crystal, symmetry, system, theory, off-center displacement of Ru [Å]
ZB gallium arsenide, -, "Ru(Ga) center, charge state +1", r2SCAN meta-GGA, 0.00
diamond-cubic germanium, "Fd-3m, No. 227", "Ru(Ge) center, charge-neutral", r2SCAN meta-GGA, 0.00